Computed values

| Crystal | Case | Method | Calculated band gap [eV] |
|---|---|---|---|
| In3PAsSb | (100) slab, about 9 Å thick ({100} on the underlying tetragonal axes), with Bi for the outermost As | HSE06@PBE | 0.71 |